Simulation summary

- Cd2Gd2NiPtGe4 (C222): SevenNet-l3i5 (machine-learned potential) ΔHf -0.49 eV/atom